Ag₆BiS₄SbSe₄ (P1, triclinic) / DFT-LDA (remark: doubtful: it includes the strain energy of another functional's geometry) / enthalpy of mixing ΔH_mix from the C2 end members Ag₃SbS₂Se₂ and Ag₃BiS₂Se₂: 7.924 meV atom⁻¹
Ag₂Al₄CuIr (P3m1, trigonal), neutral Ir_Al (next to 3 Ir), 32-atom simulation cell, with respect to the elemental phases / DFT (PBEsol) / formation enthalpy: 1.40 eV
CuAl2-type Ta2Ni (I4/mcm), Ru substituting for Ni, 1 in 8 / r2SCAN meta-GGA / a: 6.192 Å / c-axis lattice parameter: 4.898 Å / doped-site bond distance d_avg, averaged over the 10 nearest neighbours: 2.632 Å / relative change in volume per atom: 1.244 %
NbRu₃TaTi (P4mm, tetragonal) / r2SCAN meta-GGA / density of states within about 0.2 eV of the Fermi energy: 0.727 states/eV per atom
Zn2AlTe4 (P-42m), Mn substituting for Zn, 1 in 8 / DFT (PBEsol) / substitution energy E_sub: 0.59 eV
(101̄0)-oriented AgDySn surface (P6₃mc, hexagonal), 4.1 Å slab / SCAN+rVV10 / electron spin polarization in an energy window around E_F: -65.59 % / largest local spin magnetic moment μ_spin: 4.519 Bohr magnetons
(110)-oriented Co₂Fe₃NiPt₄ surface (Pmm2, orthorhombic), 6.4 Å slab / r2SCAN meta-GGA / WF: 4.96 eV
Ni3Zn3Ga (R-3m), Hg substituting for Ga, 1 in 4 / r2SCAN meta-GGA / substitution energy E_sub: 1.10 eV
Sc3Au2Al4 (C2/m) / r2SCAN meta-GGA / D_calc: 6.372 g/cc / mean nearest-neighbour (NN) spacing: 2.688 Å / a: 10.07 Å / cell parameter along the b axis: 4.450 Å / c-axis lattice parameter: 8.309 Å / lattice angle β of the conventional cell: 116.9 degrees
Fe₂GaMnNi₄ (Amm2, orthorhombic) / r2SCAN meta-GGA / magnetic moment per atom: 1.53 μB per atom
(001)-oriented AsCoTe surface (P2₁3, cubic), 14.8 Å slab / HSE06 hybrid DFT / ionization potential (IP): 5.38 eV
Pt₂ScSi₂ (P4/nmm, tetragonal), Zr_Sc, 1-in-8 replacement / r2SCAN+SOC (remark: doubtful: it includes the strain energy of another functional's geometry) / substitution energy E_sub: 0.28 eV